Simulation summary

1. SnGe₅Si₁₀ in P1, uniaxial strain ε = -1.2% along [010]: DFT-PBEsol (remark: doubtful: the gap is so narrow that the bands may be inverted) reciprocal of the direction-averaged inverse hole effective mass 0.169 mₑ
2. Cd₃MnS₄ in Pmm2: DFT-PBEsol reciprocal of the direction-averaged inverse hole effective mass 0.481 mₑ, largest on-site spin moment 3.908 Bohr magnetons
3. ScInN2 in P3m1: mBJ (remark: doubtful) reciprocal of the direction-averaged inverse hole effective mass 1.427 mₑ
4. NaLiTe in P4/nmm: DFT-PBEsol reciprocal of the direction-averaged inverse hole effective mass 0.461 mₑ
5. BaSrHfPbO6 in Pmmm, on the lattice of BaSrHfTiO6: DFT-PBEsol (remark: doubtful) reciprocal of the direction-averaged inverse hole effective mass 0.750 mₑ
6. Ba2SrSn3O9 in P4/mmm: DFT-PBEsol (remark: doubtful) reciprocal of the direction-averaged inverse hole effective mass 1.302 mₑ
7. Ga₃AlN₄ in Pm: GLLB-SC reciprocal of the direction-averaged inverse hole effective mass 0.473 mₑ
8. K₄ZnP₂ in R-3m: DFT-PBEsol (remark: doubtful) reciprocal of the direction-averaged inverse hole effective mass 2.521 mₑ
9. Na3NbO8 in I-42m: DFT-PBE (remark: doubtful) reciprocal of the direction-averaged inverse hole effective mass 5.783 mₑ
10. Al₄InN₅ in R-3m: DFT-r2SCAN reciprocal of the direction-averaged inverse hole effective mass 0.647 mₑ
11. Li₂TaNbO₆ in R3: GLLB-SC reciprocal of the direction-averaged inverse hole effective mass 2.615 mₑ
12. BaSr₃Si₄N₈ in Cm, ε_biax = -1.5% in the (001) plane: revPBE+D3(BJ) reciprocal of the direction-averaged inverse hole effective mass 0.809 mₑ
13. InGaP₂ in P3m1, ε_biax = -2.25% in the (10-10) plane: DFT-PBEsol reciprocal of the direction-averaged inverse hole effective mass 0.191 mₑ, ΔE vs. the undeformed cell 11.36 meV atom⁻¹, mean in-plane stress σ_∥ (positive = tensile) -3.474 GPa
14. Sr₂OBr₂ in Cmmm: DFT-r2SCAN (remark: doubtful) reciprocal of the direction-averaged inverse hole effective mass 1.524 mₑ
15. Mg₄Hf₂SnSiN₈ in P1: DFT-PBE reciprocal of the direction-averaged inverse hole effective mass 2.181 mₑ
16. RbSr₂AsBr₂ in P-6m2: DFT-PBEsol reciprocal of the direction-averaged inverse hole effective mass 0.618 mₑ, Voigt–Reuss–Hill shear modulus 13.60 GPa, E_VRH 34.57 GPa, single-crystal elastic constant C11 44.10 GPa, single-crystal elastic constant C12 20.39 GPa
17. BaSrTi₂O₆ in Pm, (100)-plane biaxial strain: +2.4%, cell clamped out of plane: TPSS reciprocal of the direction-averaged inverse hole effective mass 1.237 mₑ
18. Sb₃AsSe₃ in R3m: r2SCAN+rVV10 reciprocal of the direction-averaged inverse hole effective mass 0.924 mₑ
19. Sb₂AlAs₃ in P3m1: RPBE (remark: doubtful: it relaxed to a cell whose proportions differ from the given one's by over 8%) reciprocal of the direction-averaged inverse hole effective mass 0.774 mₑ
20. ScSb₃Se₃Te₃ in Cm: PBE+D3(BJ) (remark: doubtful) reciprocal of the direction-averaged inverse hole effective mass 0.290 mₑ
21. Cs₂LiVS₄ in Fddd, uniaxial strain ε = -1.2% along [010]: DFT-PBEsol reciprocal of the direction-averaged inverse hole effective mass 2.016 mₑ, ΔE vs. the undeformed cell 0.256 meV atom⁻¹, stress along the uniaxial loading direction (positive for tension) -0.187 GPa
22. CdCl₂ in Ibam: r2SCAN+rVV10 reciprocal of the direction-averaged inverse hole effective mass 1.178 mₑ
23. cubic perovskite KMgF3 in Pm-3m: DFT (LDA) (remark: doubtful) reciprocal of the direction-averaged inverse hole effective mass 2.670 mₑ
24. Pb2STe in C2/m: DFT-r2SCAN (remark: doubtful) reciprocal of the direction-averaged inverse hole effective mass 0.129 mₑ
25. BaSnO₂ in P4mm, with the lattice vectors of PbSnO₂: rev-vdW-DF2 reciprocal of the direction-averaged inverse hole effective mass 0.916 mₑ
26. CdHgZn2Te4 in Cm, +1% uniaxial strain along [010]: DFT-PBE reciprocal of the direction-averaged inverse hole effective mass 0.093 mₑ, ΔE vs. the undeformed cell 0.413 meV atom⁻¹, stress along the uniaxial loading direction (positive for tension) 0.433 GPa
27. Sn3Ge5S4Se4, sheet: DFT-PBEsol reciprocal of the direction-averaged inverse hole effective mass 0.193 mₑ
28. YScGa₂O₆ in P-3m1, (10-10)-plane biaxial strain: +3%, cell clamped out of plane: DFT-PBEsol reciprocal of the direction-averaged inverse hole effective mass 1.191 mₑ, ΔE vs. the undeformed cell 24.27 meV atom⁻¹, mean in-plane stress σ_∥ (positive = tensile) 10.82 GPa
29. kyawthuite (BiSbO₄): PBE+D3(BJ) (remark: doubtful) reciprocal of the direction-averaged inverse hole effective mass 2.874 mₑ
30. cubic LaAlO₃ in Pm-3m: DFT-PBE (remark: doubtful) reciprocal of the direction-averaged inverse hole effective mass 0.920 mₑ
31. Ag₃AsS₃ in R3c, ε_biax = -2.4% in the (0001) plane: DFT-r2SCAN reciprocal of the direction-averaged inverse hole effective mass 0.552 mₑ, ΔE vs. the undeformed cell 2.450 meV atom⁻¹, mean in-plane stress σ_∥ (positive = tensile) -0.729 GPa
32. galaxite (MnAl₂O₄): PBEsol+U (remark: doubtful) reciprocal of the direction-averaged inverse hole effective mass 1.579 mₑ